ordered Sn0.25Ge0.75O2 in C2, no. 5, substitutional Al on the Ge site (site 2 of 2), 1 out of 6 | PET-OMat-S+D3(BJ) (machine-learned potential) (remark: doubtful: it relaxed to a cell whose proportions differ from the given one's by over 8%) | substitution energy: -1.00 eV
Mg4Y3Cu2(001) surface in C2/m, no. 12, d_slab = 7.6 Å | r2SCAN meta-GGA | mean distance to the nearest neighbour: 2.838 Å | distance between the film's outermost nuclei: 5.450 Å | shortest distance between two atoms: 2.672 Å
hexagonal BaFeO3, substitutional Ge on the Fe site (site 1 of 2), 1 out of 6 | r2SCAN meta-GGA | density of states within about 0.4 eV of the Fermi level: 0.164 states/eV per atom | spin polarisation near the Fermi level: 50.37 % | net spin moment of the cell: 20 μB | largest spin moment on one atom: 3.833 μB
RbCuCl3 in C2/c, neutral Cl vacancy (site 2 of 3), 40-atom cell, from the pure elements | r2SCAN meta-GGA | formation energy: 1.32 eV
Ba2Pt2In in C2/c, (100) surface, 10.1 Å film | HSE06 hybrid DFT | density of states within about 0.2 eV of the Fermi level: 0.465 states/eV per atom
Pd3Cu13 in Amm2, no. 38 | optB88-vdW | density of states within about 0.4 eV of the Fermi level: 0.299 states/eV per atom
CoPt5 in Amm2, no. 38, neutral O interstitial, cell size N_atoms = 36 | DFT (PBEsol) (remark: doubtful) | net spin moment of the cell: 19.89 μB
MgCu2SiS4 in Pmn21, no. 31, substitutional Mo on the Mg site, 1 out of 4 | AM05 | net spin moment of the cell: 2 μB | largest spin moment on one atom: 1.504 μB
Ti3Cr2C2N3 in R-3m, no. 166, neutral N-site vacancy (next to 6 Ti), 40-site supercell, all Δμ = 0 relative to the elemental phases | DFT (PBEsol) | formation energy: 2.97 eV
Y2VO5 in C2/c, no. 15, substitutional Fe on the vanadium site, 1 out of 4 | r²SCAN+rVV10 (remark: doubtful: it includes the strain energy of another functional's geometry) | substitution energy: 2.57 eV
rock-salt SnSe in Fm-3m, (110) surface, 10.5 Å film | MACE-MPA-0 (machine-learned potential) | surface energy: 0.30 J/m²
WGeSi in Fmm2, Ga substituting for Si (site 2 of 3), 1 in 12 | HSE06 hybrid DFT | density of states within about 0.4 eV of the Fermi level: 0.154 states/eV per atom
Cd3HgSe2Te2 in Cm, S substituting for Te (next to 2 Cd and 2 Hg), 1 in 8 | DFT-LDA (remark: doubtful: it includes the strain energy of another functional's geometry) | substitution energy: -0.39 eV
Ti4SiC2As in P-6m2, neutral Si interstitial, 32-atom cell, from the pure elements | r2SCAN meta-GGA | formation energy: 0.76 eV
BeCd2SeTe2(010) surface in Imm2, no. 44, d_slab = 4.3 Å | PET-OMat-S (machine-learned potential) | surface energy: 0.19 J/m²
ordered ScTe0.5S0.5 in P63/mmc, no. 194, neutral Sc-site vacancy, cell size N_atoms = 32 | DFT (PBEsol) | density of states within about 0.4 eV of the Fermi level: 0.400 states/eV per atom
ordered Ga0.25Al0.75Sb in Pmm2, no. 25, neutral Ga-on-Al antisite defect (site 1 of 2), cell size N_atoms = 32 | r2SCAN meta-GGA | calculated widest gap near the Fermi level: 1.058 eV | calculated gap between filled and empty levels: 1.058 eV
CaLaPd4Ge2 in P-6m2 | DFT (PBEsol) | lowest optical phonon at the zone centre (negative if imaginary): 51.72 cm⁻¹
Pd2Si in P31m | MVS | density of states within about 0.4 eV of the Fermi level: 0.202 states/eV per atom
SrMg6AlIn in P4mm, no. 99 | AM05 (remark: doubtful: it includes the strain energy of another functional's geometry) | energy of mixing from SrMg6Al2 and SrMg6In2 in the P4/mmm structure: -0.612 meV/atom
Ti4Ga5Sn in P4/m, (110) surface, 13.4 Å film | r2SCAN meta-GGA | work function: 3.64 eV
RuCo4Si5 in P4/mmm, (110) surface, 8.0 Å film | PET-OMat-S (machine-learned potential) | surface energy: 0.87 J/m²
SrScPO in Pmc21, no. 26, neutral Sr-site vacancy, 32-site supercell, all Δμ = 0 relative to the elemental phases | DFT (PBEsol) | formation energy: 5.70 eV
UN2 in Fm-3m, no. 225, substitutional O on the N site, 1 out of 32 | HSE06 hybrid DFT (remark: doubtful: it includes the strain energy of another functional's geometry) | substitution energy: -2.97 eV